First-principles data

Task: estimate the r2SCAN meta-GGA result for LiSrPO4 (space group P61).
Answer: distance to the next valence band 0.00 eV

Task: estimate the r2SCAN meta-GGA result for Ti6MnCu (space group I4/mmm).
Answer: electrons per atom (filled shells, Ti 3d) 3.0, band centre from the Fermi level (filled shells, Ti 3d) -1.31 eV, electrons per atom (filled shells, Mn 3d) 6.1, band centre from the Fermi level (filled shells, Mn 3d) -1.33 eV, electrons per atom (filled shells, Cu 3d) 9.6 and band centre from the Fermi level (filled shells, Cu 3d) -3.75 eV